Relaxed structures from a DFT study of an adatom of F on free-standing monolayer WSe2 (2H) under 2% biaxial compression

They can include metastable forms and reference structures, such as a clean host or a free molecule. Learned potentials proposed many of the starting structures, and made any amorphous part.

A slab (FSe72W36, net moment 1 μB), relaxed in rev-vdW-DF2:
109
Lattice="19.4298 0 0 -9.7149 16.8267 0 0 0 19" pbc="T T F"
Se 0.002 1.868 6.936
Se 3.225 1.868 6.936
Se 6.474 1.869 6.928
Se 9.712 1.87 6.938
Se 12.945 1.87 6.938
Se 16.182 1.869 6.929
Se -1.623 4.682 6.929
Se 1.613 4.673 6.938
Se 4.85 4.682 6.928
Se 8.09 4.677 6.938
Se 11.328 4.677 6.938
Se 14.567 4.677 6.939
Se -3.243 7.485 6.938
Se -0.003 7.481 6.944
Se 3.23 7.481 6.944
Se 6.47 7.485 6.938
Se 9.709 7.482 6.938
Se 12.948 7.482 6.938
Se -4.86 10.285 6.938
Se -1.624 10.287 6.944
Se 1.613 10.288 6.944
Se 4.85 10.287 6.944
Se 8.086 10.285 6.938
Se 11.328 10.286 6.938
Se -6.477 13.089 6.928
Se -3.243 13.093 6.944
Se -0.004 13.089 6.944
Se 3.23 13.089 6.944
Se 6.47 13.093 6.944
Se 9.704 13.089 6.928
Se -8.102 15.904 6.935
Se -4.866 15.897 6.938
Se -1.627 15.893 6.944
Se 1.613 15.893 6.944
Se 4.854 15.893 6.944
Se 8.093 15.897 6.938
W 6.463 0.006 8.644
W 9.708 0.003 8.648
W 12.949 0.004 8.648
W 16.193 0.006 8.645
W 4.851 2.807 8.623
W 8.089 2.802 8.641
W 11.328 2.808 8.645
W 14.567 2.802 8.641
W 17.806 2.807 8.624
W -3.24 5.614 8.641
W -0.004 5.604 8.645
W 3.231 5.604 8.645
W 6.466 5.614 8.641
W 9.709 5.612 8.643
W 12.948 5.612 8.643
W -1.625 8.415 8.648
W 1.613 8.42 8.65
W 4.851 8.415 8.648
W 8.09 8.416 8.645
W 11.328 8.416 8.643
W 14.566 8.416 8.645
W -6.478 11.224 8.64
W -3.245 11.221 8.647
W 6.472 11.222 8.647
W 9.705 11.224 8.64
W -4.869 14.031 8.644
W -1.621 14.023 8.65
W 4.848 14.023 8.65
W 8.096 14.031 8.644
W 11.328 14.026 8.622
W -0.001 0.005 8.654
W 3.228 0.005 8.654
W 1.613 2.802 8.654
W -0.006 11.221 8.652
W 3.233 11.221 8.652
W 1.613 14.025 8.652
Se 6.458 1.877 10.345
Se 16.199 1.877 10.345
Se -1.622 4.663 10.345
Se 4.849 4.663 10.345
Se 8.086 4.675 10.345
Se 14.57 4.675 10.345
Se 11.328 10.29 10.344
Se -6.493 13.1 10.344
Se 9.72 13.1 10.344
Se 0.003 1.867 10.367
Se 3.224 1.867 10.367
Se 9.707 1.874 10.352
Se 12.95 1.874 10.352
Se 1.614 4.671 10.359
Se 11.328 4.678 10.351
Se -3.244 7.479 10.352
Se -0.006 7.475 10.352
Se 3.232 7.475 10.352
Se 6.471 7.479 10.352
Se 9.71 7.481 10.351
Se 12.946 7.481 10.351
Se -4.866 10.288 10.352
Se -1.627 10.285 10.355
Se 1.613 10.286 10.359
Se 4.854 10.285 10.355
Se 8.093 10.287 10.351
Se -3.25 13.094 10.351
Se -0.006 13.09 10.359
Se 3.232 13.09 10.359
Se 6.477 13.094 10.351
Se -8.101 15.905 10.368
Se -4.869 15.898 10.358
Se -1.631 15.898 10.351
Se 1.613 15.898 10.355
Se 4.857 15.898 10.352
Se 8.096 15.898 10.358
F 1.618 0.928 12.072

A slab (FSe72W36, charge -1), relaxed in rev-vdW-DF2:
109
Lattice="19.4298 0 0 -9.7149 16.8267 0 0 0 19" pbc="T T F"
Se 0.006 1.866 6.91
Se 3.232 1.866 6.908
Se 6.479 1.865 6.909
Se 9.716 1.867 6.92
Se 12.953 1.867 6.921
Se 16.189 1.865 6.912
Se -1.616 4.678 6.912
Se 1.619 4.67 6.918
Se 4.854 4.679 6.909
Se 8.096 4.674 6.918
Se 11.334 4.673 6.922
Se 14.573 4.674 6.92
Se -3.236 7.48 6.922
Se 0.002 7.479 6.923
Se 3.235 7.479 6.922
Se 6.475 7.481 6.92
Se 9.714 7.479 6.922
Se 12.954 7.479 6.922
Se -4.855 10.283 6.921
Se -1.617 10.284 6.925
Se 1.619 10.284 6.926
Se 4.855 10.284 6.925
Se 8.093 10.284 6.921
Se 11.334 10.283 6.919
Se -6.471 13.087 6.91
Se -3.236 13.089 6.922
Se 0.001 13.086 6.926
Se 3.237 13.087 6.926
Se 6.474 13.089 6.922
Se 9.709 13.088 6.91
Se -8.096 15.899 6.909
Se -4.861 15.894 6.917
Se -1.619 15.889 6.921
Se 1.62 15.889 6.924
Se 4.858 15.889 6.923
Se 8.099 15.894 6.919
W 0.011 0.006 8.628
W 3.228 0.006 8.627
W 6.474 0 8.621
W 9.714 -0.001 8.627
W 12.954 -0.001 8.628
W 16.194 0 8.623
W -1.613 2.801 8.607
W 1.62 2.792 8.628
W 4.852 2.801 8.603
W 8.093 2.802 8.62
W 11.334 2.802 8.627
W 14.575 2.802 8.622
W -3.235 5.608 8.623
W 0.001 5.606 8.623
W 3.237 5.607 8.622
W 6.473 5.608 8.62
W 9.714 5.608 8.625
W 12.954 5.608 8.626
W -4.856 8.414 8.628
W -1.617 8.413 8.629
W 1.619 8.414 8.63
W 4.856 8.413 8.628
W 8.094 8.414 8.627
W 11.334 8.414 8.626
W -6.476 11.221 8.621
W -3.238 11.219 8.628
W 0.001 11.218 8.632
W 3.238 11.218 8.632
W 6.476 11.219 8.628
W 9.714 11.221 8.621
W -8.096 14.029 8.604
W -4.859 14.024 8.621
W -1.619 14.022 8.629
W 1.619 14.022 8.632
W 4.857 14.022 8.63
W 8.097 14.024 8.622
Se 0.011 1.863 10.345
Se 3.229 1.863 10.344
Se 6.461 1.871 10.321
Se 9.71 1.87 10.33
Se 12.958 1.87 10.331
Se 16.207 1.871 10.323
Se -1.613 4.66 10.324
Se 1.62 4.663 10.33
Se 4.852 4.659 10.321
Se 8.091 4.671 10.326
Se 11.334 4.673 10.331
Se 14.577 4.671 10.328
Se -3.237 7.474 10.332
Se 0.001 7.472 10.333
Se 3.238 7.472 10.332
Se 6.475 7.474 10.33
Se 9.714 7.479 10.331
Se 12.953 7.479 10.332
Se -4.861 10.287 10.331
Se -1.621 10.282 10.335
Se 1.619 10.281 10.338
Se 4.859 10.282 10.335
Se 8.099 10.287 10.331
Se 11.334 10.289 10.327
Se -6.486 13.1 10.322
Se -3.244 13.092 10.331
Se -0.002 13.088 10.337
Se 3.239 13.088 10.338
Se 6.482 13.091 10.332
Se 9.724 13.1 10.322
Se -8.095 15.903 10.345
Se -4.867 15.898 10.329
Se -1.625 15.895 10.331
Se 1.619 15.894 10.334
Se 4.863 15.894 10.332
Se 8.106 15.897 10.33
F 1.631 0.934 12.092
